DFT results

Q: What does GGA-PBEsol give for ordered Mg$_{1.5}$Zn$_{0.5}$SiO$_{4}$ in R$\bar{3}$m (+2.4% biaxial strain in the (0001) plane)?
A: The directional harmonic mean hole mass ⟨1/m$_{h}$*⟩⁻¹ is 1.417 m_e.